First-principles data

We ran r2SCAN+rVV10 on the reaction O-H* + MoCl5 → O-MoCl4* + HCl at a full inhibitor layer of ethanol (bound by EtOH + OH* → C2H5O* + H2O; 3.4 per nm²) on amorphous WO3 with 4.1 OH per nm² (a model of tungsten's native oxide) (1.46 nm² cell) (remark: not checked against measurements; a surface atom is drawn up, over an unknown barrier; from a constrained structure, not a true saddle; one patch of a glass that a learned potential made; the products lie above the transition state) and found that its transition-state energy (relative to the separated reactants) is -0.48 eV and its shift of the transition-state energy by the inhibitor (inhibited less uninhibited surface, each at its best site) is -0.28 eV. When the reaction [C4H9S]* + Ru(tmm)(CO)3 → [C4H9S]Ru(tmm)(CO)2* + CO (Ru(tmm)(CO)3 = tricarbonyl(trimethylenemethane)ruthenium) at a full inhibitor layer of butanethiol (bound by BuSH + OH* → C4H9S* + H2O; 5.8 per nm²), less one molecule per cell, on hydroxylated h-La$_2$O$_3$(0001) with 10.0 OH nm⁻² (1.20 nm² of surface per supercell) is calculated with ωB97M-V//r2SCAN+rVV10 (remark: not checked against measurements; a higher saddle may lie on the way; a spectator ligand has slipped on or left its metal; an unconfirmed saddle; other bonds change too; the slab has a lower form; the surface has many forms, and lower ones may exist), the transition-state energy (relative to the separated reactants) is 2.62 eV and the activation barrier (from the adsorbed state) is 3.31 eV.